Formula	Case	Functional	Remark	Screening function at an interatomic distance of 0.25 Å	Screening function at an interatomic distance of 0.3 Å	Screening function at an interatomic distance of 0.35 Å	Screening function at an interatomic distance of 0.4 Å	Screening function at an interatomic distance of 0.45 Å	Screening function at an interatomic distance of 0.5 Å
isolated neutral Cr–Cu diatomic system	interaction energy as a fraction of the bare internuclear repulsion, lowest state identified	scalar-relativistic r2SCAN	not checked against measurements	0.189	0.146	0.116	0.0944	0.0739	0.0574